Simulation summary

## monoclinic NbTcS4 (space group #6)
r²SCAN+rVV10 results
me*[010]: 1.8 mₑ
effective electron mass at 2° to the a direction: 3.7 mₑ
effective electron mass at 2° to the ab-plane normal: 37 mₑ

## tetragonal SrCaCu2O4 (space group #139)
r2SCAN results
electron effective mass m*: 0.76 mₑ

## tetragonal MgVIr2 (space group #123)
r2SCAN results
imaginary part of the interband dielectric function at 0.5 eV: 22
imaginary part of the interband dielectric function at 0.75 eV: 21
imaginary part of the interband dielectric function at 1 eV: 35
imaginary part of the interband dielectric function at 1.25 eV: 26
imaginary part of the interband dielectric function at 1.5 eV: 25
imaginary part of the interband dielectric function at 2 eV: 24

## rhombohedral Nb2Ru3Si2 (space group #160)
r2SCAN results
bulk modulus B0: 237 GPa